With DFT-HSE06, we obtain for defect complex of an oxygen vacancy and an added hydrogen atom near the a-HfO2/a-SiO2 heterointerface (model 2) (in the amorphous HfO2, 1.0 Å away from interface 1) (remark: one site in one model; the passivant doesn't stay bonded at the defect; its depth differs with its charge) a M_tot (spin) for charge state +3 of 0.00 Bohr magnetons, a shortest bond distance from the H atom, to a neighbouring O, charge state +3 of 0.962 angstrom and an IAO charge of the H atom, charge state +3 of 0.43 e.

With DFT-HSE06, we obtain for an N vacancy with added S near the interface of Si3N4 on the polar faces of GaN (1.4 Å into the GaN from interface 1, the Ga face, (0001), of GaN against Si3N4) (remark: one site in one model) a M_tot (spin) for charge state +1 of 0.00 Bohr magnetons, a shortest bond distance from the S atom, to a neighbouring Ga, charge state +1 of 2.235 angstrom and an IAO charge of the S atom, charge state +1 of -0.14 e.

Calculations on an O dangling bond (backed by one Si) with added F near the interface of SiO2 on the polar faces of 4H-SiC (3.3 Å into a-SiO2 from interface 1 (a-SiO2 on Si-face (0001) 4H-SiC)) with DFT-HSE06 (remark: one site in one model; the passivant doesn't stay bonded at the defect; the defect moves or rebonds away from this site; its depth differs with its charge) yield a M_tot (spin) for charge state +1 of 1 Bohr magnetons, a shortest bond distance from the F atom, to a neighbouring Si, charge state +1 of 1.591 angstrom, an IAO charge of the F atom, charge state +1 of -0.52 e and a largest local magnetic moment by Hirshfeld analysis, on O, charge state +1 of 0.87 Bohr magnetons.

With DFT-HSE06, we obtain for interstitial H near the Si(001)/Al2O3 interface (lower Si(001)/a-Al2O3 interface 2, 0.8 Å into the Al2O3, coordinated to 1 O at q = +1, to 1 Si at q = -1) (remark: one site in one model; the defect moves or rebonds away from this site) a M_tot (spin) for charge state 0 of 1 Bohr magnetons, a shortest bond length of the H atom, to H, charge state 0 of 0.761 angstrom, an IAO charge of the H atom, charge state 0 of 0.02 e and a largest local magnetic moment by Hirshfeld analysis, on Si, charge state 0 of 0.50 Bohr magnetons.

Calculations on Mo on W's site in free-standing monolayer WSe2 (2H) under 2% biaxial compression with DFT-HSE06 (remark: such sites, shapes and spins missed their lab check) yield a net spin polarization N_↑ − N_↓ in the 0 charge state of 0.0 Bohr magnetons, a d_min(Mo–Se) in charge state 0 of 2.50 angstrom, a QB(Mo) at q = 0 of 1.00 e, a net spin polarization N_↑ − N_↓ in the -1 charge state of 1 Bohr magnetons, a d_min(Mo–Se) in charge state -1 of 2.48 angstrom and a QB(Mo) at q = -1 of 1.00 e.

With DFT-HSE06, we obtain for Si on Hf's site near the interface of orthorhombic Hf0.5Zr0.5O2(100) on amorphous SiO2 (6.3 Å into the orthorhombic Hf0.5Zr0.5O2 from interface 1, at a site bonded to 7 O) (remark: one site in one model) a M_tot (spin) for charge state 0 of 0.00 Bohr magnetons, a shortest bond distance from the Si atom, to a neighbouring O, charge state 0 of 1.652 angstrom and an IAO charge of the Si atom, charge state 0 of 1.68 e.

Calculations on an interfacial Si vacancy (V_Si) at SiO2/Si(001), model 3 (depth 0.5 Å in Si (interface 1), site coordinated by 4 Si) with DFT-HSE06 (remark: one site in one model) yield a M_tot (spin) for charge state -1 of 1 Bohr magnetons, a shortest distance between Si atoms on opposite sides of the vacancy, charge state -1 of 2.50 angstrom and a largest local magnetic moment by Hirshfeld analysis, on Si, charge state -1 of 0.22 Bohr magnetons.

With DFT-HSE06, we obtain for interstitial Zn near a-SiO2 on a-InGaZnO4, model 2 (3.9 Å into the amorphous SiO2 from interface 2, bonded to 3 O at charge +2, unbonded at charge 0) (remark: one site in one model) a M_tot (spin) for charge state +1 of 1 Bohr magnetons, a shortest bond distance from the Zn atom, to a neighbouring O, charge state +1 of 1.993 angstrom, an IAO charge of the Zn atom, charge state +1 of 0.92 e and a largest local magnetic moment by Hirshfeld analysis, on Zn, charge state +1 of 0.68 Bohr magnetons.

With DFT-HSE06, we obtain for the oxygen vacancy with an added chlorine atom near the interface of amorphous SiO2 deposited on β-Ga2O3(-201) (β-Ga2O3, 1.0 Å from interface 1) (remark: one site in one model) a M_tot (spin) for charge state +1 of 0.00 Bohr magnetons, a shortest bond distance from the Cl atom, to a neighbouring Ga, charge state +1 of 2.428 angstrom and an IAO charge of the Cl atom, charge state +1 of -0.11 e.

With DFT-HSE06, we obtain for C_O-H complex near the a-Al2O3/a-InGa3Zn2O8 interface (in the amorphous InGa3Zn2O8, 1.8 Å away from interface 1) (remark: one site in one model; the passivant doesn't stay bonded at the defect) a M_tot (spin) for charge state +7 of 0.00 Bohr magnetons.

Calculations on an O vacancy near the interface of nitrided SiO2 on Si0.75Ge0.25(110) strained to Si (0.6 Å from interface 1 in a-SiO2, coordinated by 2 Si) with DFT-HSE06 (remark: one site in one model) yield a M_tot (spin) for charge state 0 of 0.00 Bohr magnetons and a shortest distance between Si atoms on opposite sides of the vacancy, charge state 0 of 2.43 angstrom.

With DFT-HSE06, we obtain for interstitial H near the interface of HfO2/SiO2 on Si(001) (2.8 Å into the amorphous SiO2 from interface 3, the second interface of SiO2 with HfO2, bonded to 1 O at charge +1, bonded to 1 Si at charge -1) (remark: one site in one model; its depth differs with its charge) a M_tot (spin) for charge state -1 of 0.00 Bohr magnetons, a shortest bond distance from the H atom, to a neighbouring Si, charge state -1 of 1.479 angstrom and an IAO charge of the H atom, charge state -1 of -0.21 e.

With DFT-HSE06, we obtain for Al-on-Si substitution near the SiO2/polar Al0.25Ga0.75N interfaces (interface 2 between Al0.25Ga0.75N (N face, (000-1)) and amorphous SiO2, 5.7 Å into the SiO2, 4 O nearest neighbours) (remark: one site in one model) a M_tot (spin) for charge state +1 of 0.00 Bohr magnetons, a shortest bond distance from the Al atom, to a neighbouring O, charge state +1 of 1.673 angstrom and an IAO charge of the Al atom, charge state +1 of 1.50 e.

Calculations on N-vacancy defect near the interface between SiO2 and GaN(1-100) (interface 1, 1.7 Å into GaN, 4×Ga coordination) with DFT-HSE06 (remark: one site in one model) yield a M_tot (spin) for charge state -1 of 0.00 Bohr magnetons and a shortest distance between Ga atoms on opposite sides of the vacancy, charge state -1 of 2.63 angstrom.

Calculations on Mo replacing Si near the interface of amorphous SiO2 on a single MoS2 layer (6.9 Å from interface 2 in a-SiO2, coordinated by 4 O) with HSE06+D3(BJ) (remark: one site in one model) yield a M_tot (spin) for charge state -1 of 1 Bohr magnetons, a shortest bond distance from the Mo atom, to a neighbouring O, charge state -1 of 1.672 angstrom, an IAO charge of the Mo atom, charge state -1 of 1.35 e and a largest local magnetic moment by Hirshfeld analysis, on Mo, charge state -1 of 0.85 Bohr magnetons.

With DFT-HSE06, we obtain for V_As with 2 F added near the interface of Al2O3 on As-terminated In0.5Ga0.5As(001) (1.1 Å deep in In0.5Ga0.5As, interface 1, top As-terminated In0.5Ga0.5As(001)/Al2O3 interface) (remark: one site in one model) a M_tot (spin) for charge state +1 of 0.00 Bohr magnetons.

Calculations on V_O with NH added, near the amorphous HfO2/amorphous In2O3 interface (in the amorphous HfO2, 1.0 Å away from interface 1) with DFT-HSE06 (remark: one site in one model; the passivant doesn't stay bonded at the defect; the defect moves or rebonds away from this site; its depth differs with its charge) yield a M_tot (spin) for charge state +4 of 0.00 Bohr magnetons.

Calculations on a •N≡Si2Ga dangling bond with the N replaced by O, near the interface of Si3N4 on polar-face Al0.25Ga0.75N (Al0.25Ga0.75N(0001) metal face/a-Si3N4 interface 1, 1.4 Å into the Si3N4) with DFT-HSE06 (remark: one site in one model; the defect moves or rebonds away from this site) yield a M_tot (spin) for charge state +1 of 1 Bohr magnetons, a shortest bond distance from the O atom, to a neighbouring Si, charge state +1 of 1.608 angstrom, an IAO charge of the O atom, charge state +1 of -0.87 e and a largest local magnetic moment by Hirshfeld analysis, on N, charge state +1 of 0.66 Bohr magnetons.

Calculations on Al-site Zn near the a-Al2O3/a-In3GaZn2O8 interface (0.3 Å from interface 1 in a-Al2O3, coordinated by 4 O) with DFT-HSE06 (remark: one site in one model) yield a M_tot (spin) for charge state -1 of 0.00 Bohr magnetons, a shortest bond distance from the Zn atom, to a neighbouring O, charge state -1 of 1.932 angstrom and an IAO charge of the Zn atom, charge state -1 of 1.55 e.

Calculations on O-site N near the a-HfO2/a-InGa3Zn2O8 interface (1.5 Å from interface 1 in a-InGa3Zn2O8, coordinated by 2 Ga and 1 Hf) with DFT-HSE06 (remark: one site in one model) yield a M_tot (spin) for charge state +2 of 1 Bohr magnetons, a shortest bond distance from the N atom, to a neighbouring O, charge state +2 of 1.335 angstrom, an IAO charge of the N atom, charge state +2 of -0.67 e and a largest local magnetic moment by Hirshfeld analysis, on N, charge state +2 of 0.62 Bohr magnetons.

Calculations on interstitial O near the Al2SiO5/GaN(0001) interface (1.3 Angstrom into the amorphous Al2SiO5 layer from interface 2, the N-face (000-1) GaN/Al2SiO5 interface, +2 state bonded to 2 Al + 1 Si, -2 state bonded to 3 Al) with DFT-HSE06 (remark: one site in one model; the defect moves or rebonds away from this site) yield a M_tot (spin) for charge state +2 of 2 Bohr magnetons, a shortest bond distance from the O atom, to a neighbouring Si, charge state +2 of 1.601 angstrom, an IAO charge of the O atom, charge state +2 of -0.89 e and a largest local magnetic moment by Hirshfeld analysis, on N, charge state +2 of 0.90 Bohr magnetons.

Calculations on a Si vacancy near the interface of SiO2 on relaxed Si0.25Ge0.75(001) (2.4 Å into the Si0.25Ge0.75 from interface 1, at a site bonded to 2 Ge + 2 Si) with DFT-HSE06 (remark: one site in one model) yield a M_tot (spin) for charge state -1 of 1 Bohr magnetons, a shortest distance between Si atoms on opposite sides of the vacancy, charge state -1 of 2.35 angstrom and a largest local magnetic moment by Hirshfeld analysis, on Ge, charge state -1 of 0.44 Bohr magnetons.

Calculations on interstitial chlorine near the interface between amorphous HfO2 and the underlying amorphous In3GaZn2O8 (in a-In3GaZn2O8, 0.3 Å from interface 2, nearest neighbours 1 O + 1 Zn (q = +1) and 2 Hf + 1 Zn (q = -1)) with DFT-HSE06 (remark: one site in one model) yield a M_tot (spin) for charge state 0 of 1 Bohr magnetons, a shortest bond distance from the Cl atom, to a neighbouring Hf, charge state 0 of 2.581 angstrom, an IAO charge of the Cl atom, charge state 0 of -0.19 e and a largest local magnetic moment by Hirshfeld analysis, on O, charge state 0 of 0.55 Bohr magnetons.

With rev-vdW-DF2 on r2SCAN+rVV10 geometries, we obtain for a single O2 molecule on suspended graphene with a two-atom vacancy surrounded by 4 N dopants substituting the rim carbons (at the vdW adsorption minimum) (remark: the molecule can also react with the sheet) a total magnetic moment of 2 Bohr magnetons.